[r2SCAN] ScCo2Ag (P4/mmm): cell volume per atom = 14.6 Å3/atom